Relaxed structures from a DFT study of W substituting for Al at the metastable form of the coincidence interface of RuAl(110) with O-terminated α-quartz SiO2(0001)

They can include metastable forms and reference structures, such as a clean host or a free molecule. Learned potentials proposed many of the starting structures, and made any amorphous part.

A slab (Al65O72Ru66Si30W, net moment 7.3 μB), relaxed in r2SCAN with the first 38 atoms held:
234
Lattice="0 8.4365 0 -14.9137 0 0 0 0 36.83" pbc="T T F"
Si -7.109 1.477 15.143
Si -12.149 1.539 15.18
Si -4.589 5.694 15.153
Si -9.642 5.775 15.157
Si -14.53 5.957 15.245
Si -2.191 1.655 15.305
O -5.841 2.028 15.995
O -3.254 6.054 16.011
O -13.243 0.809 16.136
O -10.845 1.827 16.102
O -10.687 4.999 16.139
O -5.65 5.104 16.231
O -13.221 6.101 16.18
O -8.434 6.204 16.172
O -8.008 0.705 16.287
O -0.905 1.721 16.315
O -3.345 1.263 16.419
O -0.666 5.483 16.441
Al -2.251 5.518 17.443
Al -5.066 1.272 17.483
Al -14.29 1.354 17.501
Ru -9.938 3.483 17.603
Ru -6.444 3.463 17.618
Al -10.987 1.09 17.748
Al -8.128 5.328 17.744
Al -11.145 5.762 17.732
Ru -9.379 7.643 17.661
Ru -12.75 7.711 17.687
Ru -3.587 7.673 17.713
Al -8.199 1.656 17.82
Ru -0.695 3.489 17.815
Al -14.022 5.457 17.786
Ru -6.732 7.784 17.778
Al -2.129 1.328 17.915
Ru -3.637 3.45 17.902
Al -5.231 5.747 17.865
Ru -0.716 7.587 17.907
Ru -12.616 3.34 17.99
O -3.821 2.892 6.539
O -10.695 7.762 6.499
O -8.731 2.83 6.587
O -1.263 7.032 6.573
O -6.33 7.067 6.593
O -13.502 3.03 6.669
O -4.758 2.113 7.599
O -12.022 5.124 7.563
O -2.283 6.342 7.617
O -9.63 2.01 7.651
O -7.225 6.279 7.684
O -12.547 6.458 7.764
Si -13.149 3.914 7.931
Si -11.302 7.563 7.98
Si -8.737 3.276 8.14
Si -3.821 3.35 8.089
Si -6.302 7.538 8.138
Si -1.307 7.548 8.105
O -1.893 0.548 8.483
O -12.092 0.378 8.632
O -4.468 4.713 8.588
O -6.963 0.452 8.654
O -9.455 4.585 8.673
O -14.402 4.665 8.666
O -12.457 2.996 9.1
O -7.486 2.982 9.123
O -2.607 3.001 9.09
O -10.191 7.08 9.075
O -5.051 7.221 9.111
O -0.147 7.215 9.167
Si -12.056 1.57 9.706
Si -2.03 1.615 9.683
Si -4.547 5.823 9.748
Si -6.997 1.593 9.787
Si -14.495 5.815 9.77
Si -9.589 5.758 9.76
O -10.56 1.694 10.328
O -0.614 1.91 10.382
O -8.135 6.032 10.435
O -5.543 1.826 10.461
O -13.071 6.062 10.487
O -3.117 6.084 10.458
O -3.046 1.03 10.809
O -8.038 1.141 10.942
O -13.062 1.203 10.947
O -5.605 5.308 10.86
O -0.61 5.371 10.948
O -10.581 5.278 10.956
Si -9.539 1.323 11.507
Si -4.471 1.254 11.524
Si -7.061 5.506 11.522
Si -14.528 1.446 11.556
Si -12.029 5.561 11.597
Si -2.06 5.599 11.58
O -4.973 8.287 12.148
O -7.489 4.095 12.196
O -2.527 4.18 12.2
O -9.948 8.375 12.236
O -0.193 0.1 12.254
O -12.524 4.218 12.346
O -9.568 2.526 12.596
O -4.301 2.311 12.748
O -14.515 2.57 12.732
O -6.953 6.622 12.693
O -11.962 6.725 12.718
O -2.001 6.704 12.778
Si -8.537 3.542 13.297
Si -3.447 3.535 13.341
Si -5.948 7.715 13.303
Si -10.984 7.83 13.34
Si -13.545 3.64 13.443
Si -1.098 7.883 13.409
O -6.798 0.495 13.923
O -11.863 0.619 13.9
O -4.43 4.652 13.942
O -9.295 4.821 13.919
O -14.431 4.823 14.111
O -2.047 0.528 14.164
O -7.825 2.78 14.526
O -5.09 7.087 14.512
O -2.516 3.05 14.593
O -10.2 7.173 14.587
O -0.129 7.316 14.581
O -12.749 2.947 14.667
Ru -6.613 1.345 19.707
Ru -12.628 1.452 19.655
Ru -3.617 5.538 19.719
Ru -9.618 5.589 19.741
Ru -0.627 1.333 19.805
Ru -9.633 1.359 19.781
Ru -3.714 1.39 19.791
Al -8.133 3.475 19.764
Ru -12.594 5.536 19.766
Ru -6.674 5.597 19.784
Ru -0.725 5.637 19.752
Al -11.116 7.682 19.751
Al -5.128 7.683 19.806
Al -2.125 3.448 19.901
Al -14.214 3.519 19.938
Al -10.999 3.499 19.917
Al -5.22 3.498 19.86
Al -14.037 7.69 19.857
Al -8.156 7.696 19.86
Al -2.234 7.734 19.884
Al -8.11 1.344 21.881
Al -14.082 1.364 21.923
Al -11.138 1.377 21.885
Al -5.173 1.373 21.917
Al -2.175 1.357 21.905
Ru -12.61 3.48 21.934
Ru -9.584 3.462 21.941
Ru -6.669 3.481 21.919
Ru -3.666 3.467 21.937
Al -14.119 5.589 21.901
Al -11.096 5.572 21.897
Al -8.157 5.604 21.905
Al -5.13 5.574 21.877
Al -2.181 5.588 21.923
Ru -12.592 7.687 21.891
Ru -9.651 7.7 21.903
Ru -6.629 7.686 21.915
Ru -3.673 7.692 21.924
Ru -0.674 7.692 21.933
Ru -0.696 3.471 21.985
Ru -12.61 1.364 24.011
Ru -9.633 1.368 24.008
Ru -6.643 1.363 24.026
Ru -3.655 1.365 24.029
Ru -0.688 1.366 24.03
Al -11.116 3.474 24.037
Al -5.153 3.468 24.04
Ru -12.615 5.579 23.998
Ru -9.627 5.578 24.029
Ru -6.631 5.58 24.01
Ru -3.664 5.582 24.029
Ru -0.689 5.58 24.032
Al -14.094 7.691 24.036
Al -11.144 7.689 24.008
Al -8.147 7.69 23.995
Al -5.129 7.694 24.011
Al -14.091 3.472 24.066
Al -8.123 3.473 24.069
Al -2.192 3.474 24.081
Al -2.174 7.689 24.05
Al -14.108 1.363 26.115
Al -11.142 1.376 26.085
Al -8.133 1.366 26.062
Al -5.137 1.372 26.118
Al -14.098 5.583 26.103
Al -11.151 5.572 26.074
Al -8.099 5.57 26.078
Al -5.15 5.57 26.11
Ru -9.654 7.687 26.137
Ru -6.633 7.694 26.12
Al -2.177 1.363 26.162
Ru -12.591 3.472 26.164
Ru -9.578 3.477 26.234
Ru -6.663 3.464 26.229
Ru -3.684 3.468 26.175
Ru -0.685 3.474 26.169
Al -2.197 5.581 26.17
Ru -12.611 7.694 26.158
Ru -3.676 7.698 26.158
Ru -0.681 7.688 26.152
Ru -9.663 1.334 28.189
Ru -6.654 1.363 28.213
Al -14.091 3.471 28.201
Al -2.165 3.487 28.195
Ru -9.686 5.606 28.18
Al -14.085 7.695 28.218
W -8.123 7.675 28.162
Al -2.19 7.679 28.186
Ru -0.655 1.343 28.341
Ru -12.594 1.38 28.291
Al -11.046 3.461 28.275
Al -5.175 3.481 28.308
Ru -12.579 5.567 28.275
Ru -6.64 5.594 28.251
Ru -3.723 5.564 28.314
Ru -0.635 5.602 28.317
Al -11.233 7.701 28.312
Al -5.133 7.653 28.261
Ru -3.704 1.378 28.366
Ru -8.098 3.487 28.446
Al -2.188 5.569 30.137
Al -5.239 1.069 30.232
Al -2.154 1.382 30.181
Al -8.222 1.537 30.242
Al -8.261 5.379 30.237
Ru -11.051 1.34 30.299
Al -14.062 1.697 30.295
Ru -12.391 3.483 30.338
Al -14.055 5.27 30.271
Ru -11.069 5.651 30.285
Ru -9.616 7.697 30.319
Ru -6.957 7.698 30.324

A slab (Al65O72Ru66Si30W, net moment 5.1 μB), relaxed in r2SCAN with the first 38 atoms held:
234
Lattice="0 8.4365 0 -14.9137 0 0 0 0 36.83" pbc="T T F"
Si -7.109 1.477 15.143
Si -12.149 1.539 15.18
Si -4.589 5.694 15.153
Si -9.642 5.775 15.157
Si -14.53 5.957 15.245
Si -2.191 1.655 15.305
O -5.841 2.028 15.995
O -3.254 6.054 16.011
O -13.243 0.809 16.136
O -10.845 1.827 16.102
O -10.687 4.999 16.139
O -5.65 5.104 16.231
O -13.221 6.101 16.18
O -8.434 6.204 16.172
O -8.008 0.705 16.287
O -0.905 1.721 16.315
O -3.345 1.263 16.419
O -0.666 5.483 16.441
Al -2.251 5.518 17.443
Al -5.066 1.272 17.483
Al -14.29 1.354 17.501
Ru -9.938 3.483 17.603
Ru -6.444 3.463 17.618
Al -10.987 1.09 17.748
Al -8.128 5.328 17.744
Al -11.145 5.762 17.732
Ru -9.379 7.643 17.661
Ru -12.75 7.711 17.687
Ru -3.587 7.673 17.713
Al -8.199 1.656 17.82
Ru -0.695 3.489 17.815
Al -14.022 5.457 17.786
Ru -6.732 7.784 17.778
Al -2.129 1.328 17.915
Ru -3.637 3.45 17.902
Al -5.231 5.747 17.865
Ru -0.716 7.587 17.907
Ru -12.616 3.34 17.99
O -3.82 2.892 6.539
O -10.695 7.763 6.499
O -8.73 2.831 6.587
O -1.264 7.032 6.573
O -6.33 7.068 6.593
O -13.5 3.03 6.668
O -9.628 2.01 7.65
O -4.757 2.113 7.599
O -12.022 5.124 7.563
O -2.283 6.343 7.617
O -7.225 6.28 7.683
O -12.546 6.459 7.765
Si -13.149 3.914 7.931
Si -11.302 7.563 7.981
Si -8.736 3.277 8.14
Si -3.82 3.35 8.089
Si -6.302 7.538 8.138
Si -1.307 7.548 8.105
O -1.893 0.548 8.483
O -12.093 0.377 8.633
O -4.467 4.713 8.588
O -6.962 0.453 8.654
O -9.455 4.585 8.673
O -14.402 4.665 8.665
O -12.458 2.996 9.101
O -7.485 2.982 9.123
O -2.606 3.001 9.09
O -10.189 7.081 9.075
O -5.051 7.221 9.111
O -0.147 7.215 9.167
Si -12.057 1.57 9.707
Si -2.03 1.615 9.683
Si -4.547 5.823 9.748
Si -6.997 1.594 9.787
Si -14.495 5.815 9.769
Si -9.589 5.758 9.759
O -10.56 1.694 10.328
O -0.613 1.909 10.382
O -8.134 6.031 10.435
O -5.543 1.826 10.461
O -13.072 6.062 10.488
O -3.117 6.085 10.458
O -3.046 1.03 10.809
O -8.038 1.141 10.942
O -13.062 1.202 10.948
O -5.605 5.308 10.86
O -0.61 5.371 10.948
O -10.581 5.279 10.955
Si -9.539 1.323 11.506
Si -4.47 1.254 11.524
Si -7.06 5.506 11.523
Si -14.528 1.446 11.557
Si -12.03 5.561 11.596
Si -2.06 5.598 11.58
O -4.973 8.287 12.148
O -7.489 4.095 12.196
O -2.527 4.18 12.2
O -9.949 8.375 12.235
O -0.193 0.1 12.255
O -12.524 4.218 12.346
O -9.568 2.526 12.596
O -4.301 2.311 12.748
O -14.515 2.57 12.732
O -6.953 6.621 12.694
O -11.962 6.725 12.718
O -2 6.704 12.778
Si -8.537 3.542 13.297
Si -3.448 3.535 13.341
Si -5.948 7.715 13.303
Si -10.984 7.83 13.34
Si -13.545 3.64 13.443
Si -1.098 7.883 13.409
O -6.798 0.495 13.923
O -11.862 0.619 13.9
O -4.43 4.652 13.942
O -9.295 4.821 13.919
O -14.431 4.823 14.111
O -2.048 0.527 14.164
O -7.825 2.78 14.526
O -5.09 7.087 14.512
O -2.517 3.05 14.593
O -10.2 7.173 14.587
O -0.129 7.316 14.581
O -12.749 2.947 14.666
Ru -6.612 1.346 19.707
Ru -12.629 1.456 19.654
Ru -3.616 5.541 19.722
Ru -9.619 5.591 19.741
Ru -0.625 1.334 19.805
Ru -9.634 1.36 19.78
Ru -3.715 1.392 19.791
Al -8.133 3.476 19.763
Ru -12.594 5.539 19.767
Ru -6.674 5.6 19.784
Ru -0.726 5.642 19.752
Al -11.116 7.683 19.752
Al -5.127 7.684 19.806
Al -14.216 3.524 19.937
Al -10.999 3.502 19.914
Al -5.218 3.501 19.855
Al -2.125 3.451 19.899
Al -14.035 7.692 19.86
Al -8.157 7.698 19.861
Al -2.236 7.738 19.886
Al -8.11 1.347 21.878
Al -14.083 1.367 21.93
Al -11.137 1.38 21.891
Al -5.173 1.374 21.917
Al -2.175 1.357 21.908
Ru -12.609 3.482 21.927
Ru -9.584 3.465 21.934
Ru -6.662 3.482 21.91
Ru -3.666 3.47 21.937
Al -14.117 5.59 21.905
Al -11.097 5.575 21.904
Al -8.156 5.605 21.905
Al -5.131 5.576 21.878
Al -2.183 5.593 21.929
Ru -12.589 7.691 21.897
Ru -9.651 7.702 21.905
Ru -6.629 7.687 21.916
Ru -3.678 7.694 21.928
Ru -0.673 7.694 21.931
Ru -0.703 3.474 21.979
Ru -12.608 1.373 24.025
Ru -9.626 1.383 24.012
Ru -6.641 1.366 24.021
Ru -3.657 1.365 24.032
Ru -0.693 1.366 24.037
Al -14.107 3.473 24.039
Al -11.119 3.477 24.019
Al -8.101 3.476 24.04
Al -5.15 3.468 24.038
Ru -12.615 5.575 24.013
Ru -9.62 5.566 24.035
Ru -6.63 5.577 24.009
Ru -3.67 5.585 24.034
Ru -0.689 5.583 24.036
Al -14.093 7.694 24.036
Al -11.133 7.69 24.02
Al -8.151 7.691 24.001
Al -5.142 7.695 24.025
Al -2.17 7.689 24.038
Al -2.192 3.476 24.085
Al -8.123 1.347 26.078
Al -14.113 1.363 26.119
Al -11.125 1.353 26.084
Al -5.147 1.371 26.132
Al -14.104 5.588 26.111
Al -11.137 5.602 26.077
Al -8.086 5.599 26.105
Al -5.17 5.572 26.138
Ru -9.656 7.689 26.127
Ru -6.621 7.693 26.096
Ru -3.659 7.696 26.141
Al -2.182 1.374 26.172
Ru -12.562 3.474 26.185
Ru -9.567 3.482 26.2
Ru -6.672 3.465 26.205
Ru -3.691 3.469 26.174
Ru -0.67 3.474 26.171
Al -2.194 5.574 26.17
Ru -12.63 7.698 26.168
Ru -0.693 7.692 26.153
Al -8.127 7.723 28.045
Ru -9.663 1.326 28.219
Ru -6.669 1.36 28.236
Al -14.1 3.474 28.214
Al -2.173 3.483 28.193
Ru -9.669 5.646 28.21
Al -14.13 7.699 28.221
Al -5.126 7.653 28.185
Al -2.204 7.683 28.191
Ru -12.589 1.383 28.293
Ru -0.65 1.352 28.35
W -11.037 3.485 28.252
Al -5.231 3.491 28.3
Ru -12.582 5.576 28.28
Ru -6.68 5.626 28.332
Ru -3.71 5.554 28.313
Ru -0.632 5.597 28.324
Al -11.23 7.704 28.279
Ru -3.711 1.386 28.379
Ru -8.115 3.488 28.435
Al -2.186 5.568 30.143
Al -5.263 0.934 30.238
Al -2.16 1.372 30.181
Al -8.201 1.551 30.234
Ru -6.975 7.563 30.165
Ru -9.516 7.703 30.228
Ru -11.057 1.236 30.325
Al -14.047 1.689 30.295
Al -14.045 5.279 30.272
Al -8.346 5.25 30.296
Ru -11.051 5.749 30.316
Ru -12.345 3.487 30.351

A slab (Al65O72Ru66Si30W, net moment 7.3 μB), relaxed in r2SCAN with the first 38 atoms held:
234
Lattice="0 8.4365 0 -14.9137 0 0 0 0 36.83" pbc="T T F"
Si -7.109 1.477 15.143
Si -12.149 1.539 15.18
Si -4.589 5.694 15.153
Si -9.642 5.775 15.157
Si -14.53 5.957 15.245
Si -2.191 1.655 15.305
O -5.841 2.028 15.995
O -3.254 6.054 16.011
O -13.243 0.809 16.136
O -10.845 1.827 16.102
O -10.687 4.999 16.139
O -5.65 5.104 16.231
O -13.221 6.101 16.18
O -8.434 6.204 16.172
O -8.008 0.705 16.287
O -0.905 1.721 16.315
O -3.345 1.263 16.419
O -0.666 5.483 16.441
Al -2.251 5.518 17.443
Al -5.066 1.272 17.483
Al -14.29 1.354 17.501
Ru -9.938 3.483 17.603
Ru -6.444 3.463 17.618
Al -10.987 1.09 17.748
Al -8.128 5.328 17.744
Al -11.145 5.762 17.732
Ru -9.379 7.643 17.661
Ru -12.75 7.711 17.687
Ru -3.587 7.673 17.713
Al -8.199 1.656 17.82
Ru -0.695 3.489 17.815
Al -14.022 5.457 17.786
Ru -6.732 7.784 17.778
Al -2.129 1.328 17.915
Ru -3.637 3.45 17.902
Al -5.231 5.747 17.865
Ru -0.716 7.587 17.907
Ru -12.616 3.34 17.99
O -3.819 2.891 6.539
O -10.693 7.763 6.498
O -8.726 2.834 6.585
O -1.259 7.032 6.571
O -6.33 7.067 6.593
O -13.496 3.025 6.668
O -9.623 2.01 7.646
O -4.758 2.113 7.598
O -12.022 5.123 7.558
O -2.28 6.342 7.614
O -7.225 6.279 7.684
O -12.545 6.457 7.765
Si -13.147 3.912 7.929
Si -11.3 7.562 7.98
Si -8.734 3.277 8.139
Si -3.82 3.349 8.088
Si -6.302 7.538 8.138
Si -1.304 7.548 8.103
O -1.892 0.547 8.482
O -12.092 0.375 8.632
O -4.465 4.714 8.587
O -6.961 0.452 8.654
O -9.457 4.582 8.675
O -14.401 4.664 8.661
O -12.456 2.995 9.101
O -7.483 2.983 9.123
O -2.607 2.999 9.091
O -10.185 7.081 9.072
O -5.05 7.221 9.111
O -0.145 7.214 9.167
Si -12.055 1.569 9.706
Si -2.029 1.613 9.683
Si -4.545 5.823 9.748
Si -6.995 1.594 9.786
Si -14.493 5.812 9.767
Si -9.586 5.758 9.759
O -10.558 1.691 10.327
O -0.613 1.908 10.382
O -8.13 6.03 10.432
O -5.541 1.827 10.46
O -13.071 6.055 10.486
O -3.116 6.085 10.457
O -3.045 1.027 10.809
O -8.036 1.143 10.942
O -13.06 1.201 10.946
O -5.602 5.307 10.861
O -0.609 5.368 10.944
O -10.578 5.285 10.957
Si -9.537 1.323 11.506
Si -4.469 1.253 11.524
Si -7.058 5.505 11.522
Si -14.526 1.447 11.556
Si -12.027 5.563 11.597
Si -2.058 5.598 11.578
O -4.973 8.288 12.148
O -7.488 4.095 12.196
O -2.526 4.181 12.2
O -9.945 8.375 12.237
O -0.189 0.102 12.258
O -12.515 4.22 12.352
O -9.568 2.527 12.595
O -4.299 2.311 12.747
O -14.512 2.575 12.727
O -6.952 6.622 12.693
O -11.965 6.731 12.714
O -1.997 6.705 12.775
Si -8.537 3.542 13.297
Si -3.447 3.536 13.341
Si -5.948 7.715 13.302
Si -10.984 7.831 13.339
Si -13.542 3.642 13.443
Si -1.096 7.884 13.409
O -6.799 0.494 13.923
O -11.861 0.622 13.899
O -4.43 4.652 13.943
O -9.294 4.822 13.919
O -14.43 4.825 14.11
O -2.048 0.528 14.164
O -7.825 2.78 14.525
O -5.089 7.086 14.511
O -2.516 3.05 14.593
O -10.202 7.172 14.586
O -0.129 7.317 14.583
O -12.751 2.947 14.669
Ru -6.614 1.347 19.708
Ru -12.629 1.455 19.655
Ru -3.618 5.54 19.721
Ru -9.619 5.591 19.741
Ru -0.726 5.641 19.75
Ru -0.625 1.334 19.804
Ru -9.634 1.36 19.781
Ru -3.714 1.393 19.791
Al -8.134 3.476 19.764
Ru -12.594 5.537 19.766
Ru -6.674 5.6 19.783
Al -11.117 7.683 19.752
Al -5.126 7.685 19.803
Al -14.214 3.522 19.941
Al -10.999 3.5 19.916
Al -5.221 3.5 19.856
Al -2.124 3.45 19.9
Al -14.033 7.692 19.858
Al -8.156 7.698 19.858
Al -2.241 7.737 19.882
Al -8.109 1.347 21.878
Al -14.082 1.365 21.929
Al -11.138 1.38 21.889
Al -5.173 1.374 21.916
Al -2.176 1.358 21.904
Ru -12.607 3.482 21.937
Ru -9.585 3.466 21.941
Ru -6.668 3.482 21.916
Ru -3.667 3.469 21.934
Al -14.115 5.591 21.905
Al -11.098 5.575 21.903
Al -8.155 5.606 21.904
Al -5.132 5.575 21.877
Al -2.185 5.59 21.925
Ru -12.588 7.691 21.893
Ru -9.649 7.702 21.902
Ru -6.627 7.687 21.911
Ru -3.678 7.693 21.929
Ru -0.679 7.693 21.921
Ru -0.697 3.474 21.985
Ru -12.606 1.357 24.027
Ru -9.628 1.369 24.008
Ru -6.642 1.373 24.02
Ru -3.656 1.362 24.029
Ru -0.693 1.372 24.031
Al -11.114 3.477 24.041
Al -5.146 3.468 24.036
Ru -12.613 5.59 24.015
Ru -9.621 5.582 24.03
Ru -6.629 5.571 24.009
Ru -3.671 5.588 24.031
Ru -0.691 5.576 24.029
Al -14.117 7.693 24.006
Al -11.13 7.69 24.016
Al -8.134 7.691 23.988
Al -5.149 7.696 24.026
Al -2.163 7.689 24.039
Al -14.085 3.473 24.066
Al -8.124 3.476 24.064
Al -2.198 3.476 24.079
Al -14.121 1.373 26.113
Al -11.119 1.394 26.089
Al -8.122 1.351 26.071
Al -5.146 1.366 26.128
Al -14.115 5.577 26.1
Al -11.128 5.56 26.081
Al -8.088 5.595 26.097
Al -5.168 5.575 26.133
Ru -9.686 7.69 26.146
Ru -6.634 7.691 26.104
Ru -3.656 7.696 26.133
Al -2.18 1.367 26.169
Ru -12.591 3.473 26.181
Ru -9.554 3.484 26.225
Ru -6.66 3.465 26.202
Ru -3.69 3.469 26.173
Ru -0.689 3.474 26.166
Al -2.192 5.58 26.167
Ru -12.621 7.697 26.165
Ru -0.671 7.692 26.157
Al -8.154 7.725 28.054
Ru -9.641 1.351 28.2
Ru -6.662 1.355 28.243
Al -14.127 3.474 28.206
Al -2.168 3.483 28.195
Ru -9.648 5.617 28.197
Al -5.118 7.657 28.174
Al -2.209 7.683 28.186
Ru -0.654 1.34 28.349
Ru -12.596 1.37 28.282
Al -10.997 3.48 28.276
Al -5.213 3.488 28.299
Ru -12.589 5.58 28.256
Ru -6.673 5.631 28.342
Ru -3.712 5.555 28.308
Ru -0.638 5.607 28.324
Al -14.109 7.696 28.251
W -11.212 7.697 28.31
Ru -3.708 1.386 28.373
Ru -8.044 3.492 28.457
Al -2.193 5.567 30.141
Al -5.247 0.923 30.238
Al -2.163 1.373 30.181
Al -8.197 1.56 30.239
Ru -6.958 7.545 30.151
Ru -11.016 1.336 30.31
Al -14.064 1.715 30.297
Ru -12.393 3.489 30.302
Al -8.345 5.248 30.303
Al -14.053 5.269 30.272
Ru -11.048 5.695 30.3
Ru -9.483 7.711 30.256
